[ωB97X-D3(BJ)] gaseous MoCl4(PMe3)⁻, quartet, anion of: tetrachloro(trimethylphosphine)molybdenum: widest Cl–Mo–P angle = 97 degrees